Co5 Ge1 Mn6 (space group Pmmm, No. 47), double counting: fixed, bands: r2scan, kelvin: 600 / r²SCAN+DMFT at 600 K with a fixed double counting / change in resistivity ρ on lowering the assumed scattering rate from Γ to Γ/10: 2 % / paramagnetic PF (DMFT, 600 K): 0.3 μW/(cm K²) / paramagnetic-state electron thermal conductivity at 600 K from dynamical mean-field theory: 10.1 W/(m K)
Mn13Fe3 (space group Amm2) / r²SCAN+DMFT at 600 K with a fixed double counting / change in resistivity ρ on lowering the assumed scattering rate from Γ to Γ/10: 4 % / paramagnetic PF (DMFT, 600 K): 0.1 μW/(cm K²) / paramagnetic-state electron thermal conductivity at 600 K from dynamical mean-field theory: 13.3 W/(m K)
VCo (space group Pm-3m) / r²SCAN+DMFT at 600 K with a fixed double counting / change in resistivity ρ on lowering the assumed scattering rate from Γ to Γ/10: 50 %
Fe1 Ge1 Hf1 (space group P-62m, No. 189), j: 0.4, double counting: fixed, bands: r2scan, kelvin: 600 / r²SCAN+DMFT at 600 K with J = 0.4 eV and a fixed double counting / change in resistivity ρ on lowering the assumed scattering rate from Γ to Γ/10: 70 %
Co2 Ge2 Th1 (space group I4/mmm, No. 139) / r²SCAN+DMFT at 600 K with a fixed double counting / change in resistivity ρ on lowering the assumed scattering rate from Γ to Γ/10: 66 %
Co15 Ti2 Y2 (space group R-3m, No. 166) / r²SCAN+DMFT at 600 K with a fixed double counting / change in resistivity ρ on lowering the assumed scattering rate from Γ to Γ/10: 27 % / paramagnetic-state electron thermal conductivity at 600 K from dynamical mean-field theory: 16.3 W/(m K)
Co4 Fe7 Ga1 (space group P4/mmm, No. 123), double counting: fixed, bands: r2scan, kelvin: 600 / r²SCAN+DMFT at 600 K with a fixed double counting / change in resistivity ρ on lowering the assumed scattering rate from Γ to Γ/10: 5 % / paramagnetic PF (DMFT, 600 K): 0.3 μW/(cm K²) / paramagnetic-state electron thermal conductivity at 600 K from dynamical mean-field theory: 13.5 W/(m K)
Co3 Ga2 La1 (space group P6/mmm, No. 191) / r²SCAN+DMFT at 600 K with a fixed double counting / change in resistivity ρ on lowering the assumed scattering rate from Γ to Γ/10: 63 %
Dy1 Fe2 Si2 (space group I4/mmm, No. 139) / r²SCAN+DMFT at 600 K with a fixed double counting / change in resistivity ρ on lowering the assumed scattering rate from Γ to Γ/10: 28 % / paramagnetic-state electron thermal conductivity at 600 K from dynamical mean-field theory: 13.1 W/(m K)
Fe5 Ir1 (space group Cmmm, No. 65) / r²SCAN+DMFT at 600 K with a fixed double counting / change in resistivity ρ on lowering the assumed scattering rate from Γ to Γ/10: 10 % / paramagnetic PF (DMFT, 600 K): 0.1 μW/(cm K²) / paramagnetic-state electron thermal conductivity at 600 K from dynamical mean-field theory: 19.9 W/(m K)
Ge2 Mn6 Sn4 Y1 (space group P6/mmm, No. 191) / r²SCAN+DMFT at 600 K with a fixed double counting / change in resistivity ρ on lowering the assumed scattering rate from Γ to Γ/10: 1 % / paramagnetic PF (DMFT, 600 K): 0.1 μW/(cm K²) / DMFT electronic thermal conductivity κe at 600 K: 6.36 W/(m K)
Ti2Mn4Al3 (space group P-3m1) / r²SCAN+DMFT at 600 K with a fixed double counting / change in resistivity ρ on lowering the assumed scattering rate from Γ to Γ/10: 8 % / paramagnetic-state electron thermal conductivity at 600 K from dynamical mean-field theory: 7.1 W/(m K)
Fe2 Ge2 Nd1 (space group I4/mmm, No. 139) / r²SCAN+DMFT at 600 K with a fixed double counting / change in resistivity ρ on lowering the assumed scattering rate from Γ to Γ/10: 15 % / paramagnetic-state electron thermal conductivity at 600 K from dynamical mean-field theory: 8.0 W/(m K)
Fe3 Ga2 Mn3 (space group Pmmm, No. 47) / r²SCAN+DMFT at 600 K with a fixed double counting / change in resistivity ρ on lowering the assumed scattering rate from Γ to Γ/10: 3 % / paramagnetic PF (DMFT, 600 K): 0.0 μW/(cm K²) / paramagnetic-state electron thermal conductivity at 600 K from dynamical mean-field theory: 10.1 W/(m K)
Fe8 Tb1 V4 (space group I4/mmm, No. 139) / r²SCAN+DMFT at 600 K with a fixed double counting / change in resistivity ρ on lowering the assumed scattering rate from Γ to Γ/10: 18 % / paramagnetic PF (DMFT, 600 K): 0.0 μW/(cm K²) / paramagnetic-state electron thermal conductivity at 600 K from dynamical mean-field theory: 14.4 W/(m K)
Mn1 Ta1 (space group Pm-3m, No. 221) / r²SCAN+DMFT at 600 K with a fixed double counting / change in resistivity ρ on lowering the assumed scattering rate from Γ to Γ/10: 89 %
Fe3 Nb1 Ni12 (space group Im-3m, No. 229), double counting: fixed, bands: r2scan, kelvin: 600 / r²SCAN+DMFT at 600 K with a fixed double counting / change in resistivity ρ on lowering the assumed scattering rate from Γ to Γ/10: 18 % / paramagnetic-state electron thermal conductivity at 600 K from dynamical mean-field theory: 13.5 W/(m K)
O6 Ta2 Ti1 (space group P-1, No. 2) / r²SCAN+DMFT at 600 K / change in resistivity ρ on lowering the assumed scattering rate from Γ to Γ/10: 73 %
GdCo3ZnB (space group P6/mmm) / r²SCAN+DMFT at 600 K with a fixed double counting / change in resistivity ρ on lowering the assumed scattering rate from Γ to Γ/10: 77 %
Co5 Ir1 (space group P-62m, No. 189) / r²SCAN+DMFT at 600 K with a fixed double counting / change in resistivity ρ on lowering the assumed scattering rate from Γ to Γ/10: 40 % / paramagnetic PF (DMFT, 600 K): 0.1 μW/(cm K²) / paramagnetic-state electron thermal conductivity at 600 K from dynamical mean-field theory: 35.0 W/(m K)
Ca1 Mn4 Si4 Tm3 (space group P4mm, No. 99) / r²SCAN+DMFT at 600 K with a fixed double counting / change in resistivity ρ on lowering the assumed scattering rate from Γ to Γ/10: 2 % / paramagnetic PF (DMFT, 600 K): 0.1 μW/(cm K²) / paramagnetic-state electron thermal conductivity at 600 K from dynamical mean-field theory: 5.7 W/(m K)
Mn3Fe2 (space group R-3m) / r²SCAN+DMFT at 600 K with a fixed double counting / change in resistivity ρ on lowering the assumed scattering rate from Γ to Γ/10: 4 % / paramagnetic PF (DMFT, 600 K): 0.0 μW/(cm K²) / paramagnetic-state electron thermal conductivity at 600 K from dynamical mean-field theory: 12.4 W/(m K)
TiNiSi-type MnNiSi / r²SCAN+DMFT at 600 K with a fixed double counting / change in resistivity ρ on lowering the assumed scattering rate from Γ to Γ/10: 1 % / paramagnetic PF (DMFT, 600 K): 0.0 μW/(cm K²) / paramagnetic-state electron thermal conductivity at 600 K from dynamical mean-field theory: 7.2 W/(m K)
alpha-MnAs (space group P63/mmc) / r²SCAN+DMFT at 600 K with a fixed double counting / change in resistivity ρ on lowering the assumed scattering rate from Γ to Γ/10: 2 % / paramagnetic PF (DMFT, 600 K): 0.2 μW/(cm K²) / DMFT electronic thermal conductivity κe at 600 K: 7.97 W/(m K)
Fe6 Ga6 Nd1 (space group Immm, No. 71) / r²SCAN+DMFT at 600 K with a fixed double counting / change in resistivity ρ on lowering the assumed scattering rate from Γ to Γ/10: 6 % / paramagnetic PF (DMFT, 600 K): 0.1 μW/(cm K²) / paramagnetic-state electron thermal conductivity at 600 K from dynamical mean-field theory: 9.7 W/(m K)
Mn3 Nb2 Ni1 (space group P63/mmc, No. 194), u: 5.7, j: 1.1, double counting: fixed, bands: r2scan, kelvin: 600 / r²SCAN+DMFT at 600 K with U = 5.7 eV, J = 1.1 eV and a fixed double counting / change in resistivity ρ on lowering the assumed scattering rate from Γ to Γ/10: 2 % / paramagnetic PF (DMFT, 600 K): 0.0 μW/(cm K²) / paramagnetic-state electron thermal conductivity at 600 K from dynamical mean-field theory: 11.4 W/(m K)
D019 Fe3Ge / r²SCAN+DMFT at 600 K with a fixed double counting / change in resistivity ρ on lowering the assumed scattering rate from Γ to Γ/10: 7 % / paramagnetic PF (DMFT, 600 K): 0.0 μW/(cm K²) / paramagnetic-state electron thermal conductivity at 600 K from dynamical mean-field theory: 12.6 W/(m K)
B3 Fe5 (space group I4/mcm, No. 140), u: 7.4, double counting: fixed, bands: r2scan, kelvin: 600 / r²SCAN+DMFT at 600 K with U = 7.4 eV and a fixed double counting / change in resistivity ρ on lowering the assumed scattering rate from Γ to Γ/10: 11 % / paramagnetic-state electron thermal conductivity at 600 K from dynamical mean-field theory: 16.2 W/(m K)
Fe6BC (space group Pmc21) / r²SCAN+DMFT at 600 K with a fixed double counting / change in resistivity ρ on lowering the assumed scattering rate from Γ to Γ/10: 6 % / paramagnetic-state electron thermal conductivity at 600 K from dynamical mean-field theory: 15.4 W/(m K)
Co1 Fe1 P1 (space group Pnma, No. 62), double counting: fixed, bands: r2scan, kelvin: 600 / r²SCAN+DMFT at 600 K with no U on the anions and a fixed double counting / change in resistivity ρ on lowering the assumed scattering rate from Γ to Γ/10: 6 % / paramagnetic-state electron thermal conductivity at 600 K from dynamical mean-field theory: 6.8 W/(m K)
CuNi2O4 (space group Fd-3m), double counting: fixed, bands: r2scan, kelvin: 600 / r²SCAN+DMFT at 600 K with a fixed double counting / change in resistivity ρ on lowering the assumed scattering rate from Γ to Γ/10: 42 % / paramagnetic-state electron thermal conductivity at 600 K from dynamical mean-field theory: 6.4 W/(m K)
Co5 Fe1 Ga2 (space group R-3m, No. 166), double counting: fixed, bands: r2scan, kelvin: 600 / r²SCAN+DMFT at 600 K with a fixed double counting / change in resistivity ρ on lowering the assumed scattering rate from Γ to Γ/10: 4 % / paramagnetic PF (DMFT, 600 K): 1.3 μW/(cm K²) / paramagnetic-state electron thermal conductivity at 600 K from dynamical mean-field theory: 8.9 W/(m K)